First-principles data

r²SCAN run on trigonal Ta2C [P-3m1], O at a vacancy trap on the C sublattice, nearest neighbors of O: 6 Ta (remark: not checked against measurements) finished: Eb of interstitial O to the vacancy (no ZPE, Eb > 0 for attraction) = 2.44 eV, interstitial O–vacancy binding energy including zero-point energy (positive = attractive) = 2.49 eV
r²SCAN run on ZrSi2 [Cmcm], O trapped at a vacancy of Zr, O next to 2 Si (remark: not checked against measurements) finished: Eb of interstitial O to the vacancy (no ZPE, Eb > 0 for attraction) = 0.67 eV, interstitial O–vacancy binding energy including zero-point energy (positive = attractive) = 0.68 eV